Calculated properties

crystal	case	theory	remark	energy difference from the polar Pca2_1 phase, E − E(Pca2_1) [meV per formula unit]
Si-doped monoclinic ZrO2 (P21/c, 12.5% of cation sites) with the dopants successively filling adjacent cation planes perpendicular to the a axis of the polar phase	unstrained Zr28Si4O64 supercell	LDA	not checked against measurements	-7.8
P42/nmc-phase Hf0.5Zr0.5O2 whose cation sites are 6.25% Y and whose anion sites are 3.12% F	fully relaxed, single Hf15Zr15Y2O62F2 SQS	LDA	the same calculation in r2SCAN+rVV10 missed its lab check	33.7